| Formula | Space group | System | Theory | E_vac − E_VBM [eV] |
|---|---|---|---|---|
| (010)-oriented AgInS2 surface | Pna21 | 12.3 Å film | WC | 5.83 |
| (11-20)-oriented RbSrCO3F surface | P-6m2 | 13.2 Å film | HSE06 | 6.55 |